According to rev-vdW-DF2, Cu substituting for Ni at the coincidence interface of NiAl(110) with two sheets of graphene (one solute atom per 1.04 nm², matched at 9:20 surface cells, rotated by 30°, graphene strained by 0.8% and -1.2%) (remark: the same calculation in r2SCAN missed its lab check; an idealized interface, with no sites tried inside the graphene) has a Rice-Wang change in the work of separation per solute atom (negative if embrittling) (solute on the NiAl fracture surface) of 0.00 eV.
At the DD-r²SCAN level, Mg on Si's site next to a vacancy of O in α-quartz SiO2 (P3221) (net spin 1 μB at charge -1 and 0 μB at charge -2, in a metastable form at charge -2) (remark: such barriers missed their lab check, and real ones can be far lower) shows a classical capture barrier from the configuration-coordinate curves (electron capture at charge -1) of 0.23 eV and a Marcus capture barrier (electron capture at charge -1) of 0.27 eV.
At the ωB97M-V/C-PCM//B3LYP-D4 level, the reaction S(O)₂(OH)(OOH) + SiH₂(OH)(PH₂) → H₂SO₄ + SiH₂(OH)(OPH₂) in aqueous solution (1 mol dm⁻³ in pure water, undissociated forms, no explicit solvent) (remark: checked against only a few measurements) shows a Gibbs energy of reaction at 25 °C of -423.6 kJ/mol.
According to HSE06 on r²SCAN geometries, a single interstitial Ti atom in a-Al₂O₃ (E_F = (E_VBM + E_CBM)/2) (remark: not checked against measurements; a learned potential made the glass) has a most stable charge state of 3 e.
At the rev-vdW-DF2 level, atomic I on Si-terminated Mo₃Si(110) with 5.9 I per nm² preadsorbed (A = 1.35 nm²) shows a net Bader charge on the adsorbate of -0.27 e, a work function change on adsorption of 0.14 eV and a highest harmonic wavenumber of the adsorbate of 135 cm-1.
At the optB88-vdW//rev-vdW-DF2 level, the reaction Ir(MeCp)(cod)* → Ir(cod)* + (MeCp)* on Ir(211) precovered with 7.7 NH per nm² (1.82 nm² cell, cod: 1,5-cyclooctadiene) (remark: the same calculation in rev-vdW-DF2 missed its lab check on clean surfaces' barriers) shows an activation barrier from the adsorbed reactant of 1.13 eV.
At the rev-vdW-DF2 level, Sc in place of one Cu atom 2.1 Å below the Cu(111) surface shows a height of Sc above the clean surface's top atoms of -1.89 Å, a displacement of Sc from the lattice site of 0.17 Å, a distance from Sc to the nearest Cu of 2.60 Å, a Bader charge of Sc of 1.39 e and a largest displacement of a host atom of 0.24 Å.
According to r2SCAN, a pair made of substitutional Na on the Zn site and substitutional S on the O site (NaZn–SO) in zincite (ZnO) (charge +1, C1 symmetry, local vibrational mode: the highest of 3 found about its light atoms, mainly a stretch of O-S) (remark: its lab check passed, but had no case like this) has an isotope shift of the harmonic wavenumber (³⁴S in place of ³²S at the defect's S) of -5.2 cm-1 and an isotope shift of the harmonic wavenumber (¹⁸O in place of ¹⁶O at an O 1.72 Å from the defect's S) of -22.8 cm-1.